Simulation summary

r²SCAN predicts that monoclinic CsTa(AsO4)2 in C2/m, No. 12 has a r2SCAN gap without the coupling of 3.73 eV.
r²SCAN gives trigonal Ca10(AsO4)6Se in P-3, No. 147 a r2SCAN gap without the coupling of 3.43 eV.
r²SCAN predicts that orthorhombic Na3Ti2O2(PO4)2F in Fmm2, No. 42 has a r2SCAN gap without the coupling of 3.83 eV.
r²SCAN predicts that triclinic C12H11Cl2HgNO3 in P-1, No. 2 has a r2SCAN gap without the coupling of 2.72 eV.